DFT results

Bi-doped m-ZrO2 (P21/c), 12.5 cat% Bi, with 3.12% compensating O vacancies, stress-free, Zr28Bi4O62 SQS supercell, one configuration by DFT (LDA) => average low-frequency dielectric constant at constant strain 21.5, smallest principal value of εr^S (static) 18.2, intermediate principal static dielectric constant at constant strain 21.9, largest principal static relative permittivity ε^S 24.2
polar orthorhombic HfO2 (space group 29) with cation-site Al at 12.5% and compensating O vacancies on 3.12% of the O sublattice, (001) film, 0% biaxial strain, one Hf28Al4O62 SQS by DFT-PBEsol (remark: not checked against measurements; a more distorted form of the stress-free polar phase is lower) => average low-frequency dielectric constant at constant strain 24.7, out-of-plane static relative permittivity of the film, strain-clamped 28.8, average high-frequency dielectric constant ε∞ 4.88, εa at fixed strain (static, long axis) 19.8, εb at fixed strain (static) 25.5, ε33^S (static, polar axis c) 28.8
P42/nmc-phase Hf0.5Zr0.5O2 with 6.25% Y cation substitution, charge-compensated by vacancies on 1.56% of O sites, plus uncompensated vacancies on another 1.56% of O sites, stress-free, Hf15Zr15Y2O62 SQS supercell, one configuration by DFT-r2SCAN (remark: the same calculation in r2SCAN+rVV10 missed its lab check; the tetragonal cell is distorted, and is tetragonal only on average; functionals disagree widely) => average low-frequency dielectric constant at constant strain 31.2, smallest principal value of εr^S (static) 23.1, intermediate principal static dielectric constant at constant strain 33.2, largest principal static relative permittivity ε^S 37.3
polar orthorhombic (Pca21) HfO2 with La on 6.25% of the cation sites and compensating vacancies on 1.56% of the O sites, (001) film at -3% biaxial strain, one quasi-random Hf30La2O63 cell by DFT-PBEsol (remark: not checked against measurements) => average low-frequency dielectric constant at constant strain 21.7, out-of-plane static relative permittivity of the film, strain-clamped 23.9, average high-frequency dielectric constant ε∞ 5.16, εa at fixed strain (static, long axis) 19.1, εb at fixed strain (static) 22.1, ε33^S (static, polar axis c) 23.9
rutile TiO2, (110) film strained 50% of the way to the lattice of IrO2, space group Cmm2, the ideal rutile cell's axes a ≤ b, single domain at 0 K and fixed strain by r²SCAN+rVV10 with PBEsol's Born charges and ε∞ (remark: this method missed its lab check; the cell is polar, so this may be a frozen ferroelectric's response; undoped rutile TiO2 comes out much too soft) => average static dielectric constant 177, static relative permittivity along the film normal 197, static εr (E ∥ a) 182, static permittivity εb 182, static dielectric tensor component εcc 168
tetragonal (P42/nmc) ZrO2 with Be on 3.12% of the cation sites and compensating vacancies on 1.56% of the O sites, clamped to the polar phase's (111) plane at -2% biaxial strain, in its own lowest orientation, one quasi-random Zr31BeO63 cell by r²SCAN+rVV10 (remark: this method missed its lab check; linear only in small fields) => average low-frequency dielectric constant at constant strain 40.9, static permittivity normal to the film at fixed strain, with its fourfold axis at about 55° to the film's normal 50.4, smallest principal value of εr^S (static) 19.6, intermediate principal static dielectric constant at constant strain 38.8, largest principal static relative permittivity ε^S 64.4
Er-doped m-ZrO2 (P21/c), 18.8 cat% Er, with 4.69% compensating O vacancies, stress-free, Zr26Er6O61 SQS supercell, one configuration by DFT-r2SCAN => average low-frequency dielectric constant at constant strain 19.0, smallest principal value of εr^S (static) 16.8, intermediate principal static dielectric constant at constant strain 19.5, largest principal static relative permittivity ε^S 20.7
tetragonal (P42/nmc) Hf0.5Zr0.5O2 with Ge on 6.25% of the cation sites, clamped to the polar phase's (001) plane at -3% biaxial strain, in its own lowest orientation, one quasi-random Hf15Zr15Ge2O64 cell by DFT-r2SCAN (remark: the same calculation in r2SCAN+rVV10 missed its lab check; the tetragonal cell is distorted, and is tetragonal only on average) => average low-frequency dielectric constant at constant strain 26.1, static relative permittivity perpendicular to the film (constant strain, fourfold axis normal to the film) 18.6, smallest principal value of εr^S (static) 18.5, intermediate principal static dielectric constant at constant strain 27.9, largest principal static relative permittivity ε^S 32.0
tetragonal (P42/nmc) ZrO2 with Ce on 12.5% of the cation sites, stress-free, one quasi-random Zr28Ce4O64 cell by DFT-r2SCAN (remark: the same calculation in r2SCAN+rVV10 missed its lab check) => average low-frequency dielectric constant at constant strain 54.7, smallest principal value of εr^S (static) 20.5, intermediate principal static dielectric constant at constant strain 69.3, largest principal static relative permittivity ε^S 74.2
monoclinic (P21/c) Hf0.5Zr0.5O2 with Sm on 12.5% of the cation sites and compensating vacancies on 3.12% of the O sites, stress-free, one quasi-random Hf14Zr14Sm4O62 cell by DFT-HSE06 => average low-frequency dielectric constant at constant strain 18.4, smallest principal value of εr^S (static) 16.0, intermediate principal static dielectric constant at constant strain 18.8, largest principal static relative permittivity ε^S 20.4
Ca-doped tetragonal (P42/nmc) ZrO2 with Ca on 3.12% of cation sites and compensating vacancies on 1.56% of O sites, film constrained in plane to the (111) net of the polar phase, biaxially strained by -2%, own lowest-energy orientation, alloy modeled by one Zr31CaO63 SQS by DFT-r2SCAN (remark: the same calculation in r2SCAN+rVV10 missed its lab check; the tetragonal cell is distorted, and is tetragonal only on average; functionals disagree widely) => average low-frequency dielectric constant at constant strain 21.7, static permittivity normal to the film at fixed strain, with its fourfold axis at about 55° to the film's normal 17.7, smallest principal value of εr^S (static) 16.2, intermediate principal static dielectric constant at constant strain 18.6, largest principal static relative permittivity ε^S 30.4
ferroelectric orthorhombic phase of ZrO2 with 12.5% Ge on cation sites, the dopants filling neighbouring cation layers perpendicular to [100] one after another, no applied stress or strain, modeled with a Zr28Ge4O64 cell by r²SCAN+rVV10 => average low-frequency dielectric constant at constant strain 24.9, εa at fixed strain (static, long axis) 20.2, εb at fixed strain (static) 25.8, ε33^S (static, polar axis c) 28.6
t-Hf0.5Zr0.5O2 (space group P42/nmc) co-doped with 3.12% Y and 3.12% Gd on cation sites plus 1.56% compensating V_O per O site, stress-free, Hf15Zr15YGdO63 SQS supercell, one configuration by DFT-r2SCAN (remark: the same calculation in r2SCAN+rVV10 missed its lab check) => average low-frequency dielectric constant at constant strain 61.0, smallest principal value of εr^S (static) 20.6, intermediate principal static dielectric constant at constant strain 71.4, largest principal static relative permittivity ε^S 91.0
polar orthorhombic (Pca21) Hf0.5Zr0.5O2 with Zn on 3.12% of the cation sites and compensating vacancies on 1.56% of the O sites, stress-free, one quasi-random Zr16Hf15ZnO63 cell by DFT-PBEsol => average low-frequency dielectric constant at constant strain 24.3, εa at fixed strain (static, long axis) 21.1, εb at fixed strain (static) 26.3, ε33^S (static, polar axis c) 25.7
Lu-doped m-Hf0.5Zr0.5O2 (P21/c), 6.25 cat% Lu, with 1.56% compensating O vacancies, stress-free, Hf15Zr15Lu2O63 SQS supercell, one configuration by DFT-PBEsol => average low-frequency dielectric constant at constant strain 19.1, smallest principal value of εr^S (static) 16.0, intermediate principal static dielectric constant at constant strain 19.9, largest principal static relative permittivity ε^S 21.4
polar orthorhombic Hf0.5Zr0.5O2 (space group 29) with cation-site Sm at 6.25% and compensating O vacancies on 1.56% of the O sublattice, stress-free, Hf15Zr15Sm2O63 SQS supercell, one configuration by DFT-HSE06 => average low-frequency dielectric constant at constant strain 23.1, εa at fixed strain (static, long axis) 20.0, εb at fixed strain (static) 24.4, ε33^S (static, polar axis c) 25.1
anatase TiO2:Ce (2 Ce_Ti per 8 f.u.), single quasi-random structure, sp. gr. P-1, a ≤ b (ideal anatase axes), single domain at 0 K, cell fixed at its stress-free shape and volume by DFT (LDA) (remark: the same calculation in r2SCAN+rVV10 missed its lab check; the anatase cell is partly reconstructed) => average static dielectric constant 40.5, static εr (E ∥ a) 30.5, static permittivity εb 63.3, static dielectric tensor component εcc 27.7
monoclinic P21/c Hf0.5Zr0.5O2 co-doped with Al (6.25%) and Ta (6.25%) on the cation sublattice, film constrained in plane to the (001) net of the polar phase, biaxially strained by +2%, own lowest-energy orientation, alloy modeled by one Hf14Zr14Al2Ta2O64 SQS by r²SCAN+rVV10 (remark: not checked against measurements) => average low-frequency dielectric constant at constant strain 19.0, static permittivity normal to the film at fixed strain, with its long axis in the film's plane and its twofold axis in the film's plane 21.4, average high-frequency dielectric constant ε∞ 4.69, smallest principal value of εr^S (static) 16.0, intermediate principal static dielectric constant at constant strain 19.5, largest principal static relative permittivity ε^S 21.5
MgO/CaO superlattice (rock salt, (001) orientation), 3 and 1 cation planes in turn, stress-free, space group P4/mmm, pseudocubic axes a ≤ b, single domain at 0 K and fixed strain by DFT (LDA) (remark: not checked against measurements; r2SCAN+rVV10 misses the rise in permittivity seen in real (Be,Mg)O films) => average static dielectric constant 15.3, out-of-plane εs 13.7, static εr (E ∥ a) 16.1, static permittivity εb 16.1, static dielectric tensor component εcc 13.7
polar orthorhombic ZrO2 (space group 29) with cation-site In at 12.5% and compensating O vacancies on 3.12% of the O sublattice, stress-free, Zr28In4O62 SQS supercell, one configuration by r²SCAN+rVV10 => average low-frequency dielectric constant at constant strain 25.5, εa at fixed strain (static, long axis) 21.1, εb at fixed strain (static) 24.9, ε33^S (static, polar axis c) 30.4
tetragonal (P42/nmc) Hf0.25Zr0.75O2, stress-free, one quasi-random Zr24Hf8O64 cell by DFT-PBEsol (remark: the same calculation in r2SCAN+rVV10 missed its lab check) => average low-frequency dielectric constant at constant strain 56.6, smallest principal value of εr^S (static) 19.2, intermediate principal static dielectric constant at constant strain 74.2, largest principal static relative permittivity ε^S 76.3
m-phase ZrO2 (P21/c), Ta dopant at 12.5% of cation sites, compensating cation vacancies at 3.12% of cation sites, stress-free, Zr27Ta4O64 SQS supercell, one configuration by r²SCAN+rVV10 => average low-frequency dielectric constant at constant strain 20.4, smallest principal value of εr^S (static) 16.7, intermediate principal static dielectric constant at constant strain 21.5, largest principal static relative permittivity ε^S 23.1
polar orthorhombic HfO2 (space group 29) with cation-site In at 6.25% and compensating O vacancies on 1.56% of the O sublattice, (001) film, +2% biaxial strain, one Hf30In2O63 SQS by DFT-PBEsol (remark: not checked against measurements) => average low-frequency dielectric constant at constant strain 24.4, out-of-plane static relative permittivity of the film, strain-clamped 24.6, average high-frequency dielectric constant ε∞ 5.10, εa at fixed strain (static, long axis) 20.9, εb at fixed strain (static) 27.6, ε33^S (static, polar axis c) 24.6
Lu-doped m-HfO2 (P21/c), 12.5 cat% Lu, with 3.12% compensating O vacancies, stress-free, Hf28Lu4O62 SQS supercell, one configuration by DFT-HSE06 => average low-frequency dielectric constant at constant strain 16.3, smallest principal value of εr^S (static) 14.1, intermediate principal static dielectric constant at constant strain 16.7, largest principal static relative permittivity ε^S 18.1
Si-doped, O-deficient polar orthorhombic Pca2_1 ZrO2 with Si on 3.12% of cation sites and uncompensated vacancies on 1.56% of O sites, stress-free, Zr31SiO63 SQS supercell, one configuration by DFT (LDA) (remark: not checked against measurements) => average low-frequency dielectric constant at constant strain 25.0, average high-frequency dielectric constant ε∞ 5.95, εa at fixed strain (static, long axis) 21.4, εb at fixed strain (static) 27.0, ε33^S (static, polar axis c) 26.7
monoclinic P21/c HfO2 co-doped with Gd (12.5%) and Ta (12.5%) on the cation sublattice, stress-free, Hf24Gd4Ta4O64 SQS supercell, one configuration by r²SCAN+rVV10 => average low-frequency dielectric constant at constant strain 18.7, smallest principal value of εr^S (static) 15.0, intermediate principal static dielectric constant at constant strain 19.6, largest principal static relative permittivity ε^S 21.5
monoclinic (P21/c) Hf0.5Zr0.5O2 with Mg on 3.12% of the cation sites and compensating vacancies on 1.56% of the O sites, clamped to the polar phase's (001) plane at +1% biaxial strain, in its own lowest orientation, one quasi-random Zr16Hf15MgO63 cell by DFT-PBEsol (remark: not checked against measurements) => average low-frequency dielectric constant at constant strain 19.9, strain-clamped static relative permittivity normal to the film, longest cell axis out of plane and unique twofold axis in plane 16.5, average high-frequency dielectric constant ε∞ 5.08, smallest principal value of εr^S (static) 16.2, intermediate principal static dielectric constant at constant strain 21.5, largest principal static relative permittivity ε^S 21.8
monoclinic (P21/c) HfO2 with La on 6.25% of the cation sites and Nb on 6.25% of the cation sites, stress-free, one quasi-random Hf28La2Nb2O64 cell by DFT-PBEsol => average low-frequency dielectric constant at constant strain 20.3, smallest principal value of εr^S (static) 16.3, intermediate principal static dielectric constant at constant strain 21.2, largest principal static relative permittivity ε^S 23.4
Sc-doped m-Hf0.5Zr0.5O2 (P21/c), 6.25 cat% Sc, with 1.56% compensating O vacancies, film constrained in plane to the (001) net of the polar phase, biaxially strained by 0%, own lowest-energy orientation, alloy modeled by one Hf15Zr15Sc2O63 SQS by DFT-r2SCAN (remark: not checked against measurements) => average low-frequency dielectric constant at constant strain 18.6, strain-clamped static relative permittivity normal to the film, longest cell axis out of plane and unique twofold axis in plane 15.9, average high-frequency dielectric constant ε∞ 4.68, smallest principal value of εr^S (static) 15.6, intermediate principal static dielectric constant at constant strain 20.1, largest principal static relative permittivity ε^S 20.2
tetragonal (P42/nmc) ZrO2 with Ta on 12.5% of the cation sites and N on 6.25% of the anion sites, stress-free, one quasi-random Zr28Ta4O60N4 cell by DFT (LDA) (remark: the same calculation in r2SCAN+rVV10 missed its lab check) => average low-frequency dielectric constant at constant strain 47.5, smallest principal value of εr^S (static) 20.9, intermediate principal static dielectric constant at constant strain 52.5, largest principal static relative permittivity ε^S 69.1
Be-doped m-HfO2 (P21/c), 3.12 cat% Be, with 1.56% compensating O vacancies, film constrained in plane to the (001) net of the polar phase, biaxially strained by -2%, own lowest-energy orientation, alloy modeled by one Hf31BeO63 SQS by DFT-PBEsol (remark: not checked against measurements) => average low-frequency dielectric constant at constant strain 17.2, strain-clamped static relative permittivity normal to the film, longest cell axis out of plane and unique twofold axis in plane 14.8, average high-frequency dielectric constant ε∞ 4.91, smallest principal value of εr^S (static) 14.5, intermediate principal static dielectric constant at constant strain 18.3, largest principal static relative permittivity ε^S 18.8
Ba2TiO4 in the Ruddlesden-Popper structure, (001) film at 0% biaxial strain, space group Fmm2, the ideal Ruddlesden-Popper cell's axes a ≤ b, single domain at 0 K and fixed strain by r²SCAN+rVV10 with PBEsol's Born charges and ε∞ (remark: this method missed its lab check; functionals disagree on whether it's polar; the cell is polar, so this may be a frozen ferroelectric's response) => average static dielectric constant 77.2, static relative permittivity along the film normal 19.7, static εr (E ∥ a) 106, static permittivity εb 106, static dielectric tensor component εcc 19.7